First-principles data

Formula; Space group; System; Theory; Result
TaS2; -; sheet, two layers, turned 180°, S over Ta; PBE+rVV10L; density of states within about 0.2 eV of the Fermi level 0.743 states/eV per atom
MnCrNi2As2; Pm, monoclinic; 2/2 SL; PET-OMat-S (machine-learned potential); bulk modulus 111 GPa
BaPBr; Cc, monoclinic; -; PBEsol; "density 4.347 g/cm³; mean distance to the nearest neighbour 2.703 Å; lattice constant a 9.493 Å; lattice constant b 4.822 Å; lattice constant c 9.299 Å; β of the conventional cell 117.0 °"
Pt6SbAs; I4mm, tetragonal; 1/1 SL; PET-OMat-S (machine-learned potential); formation energy -0.1 eV per atom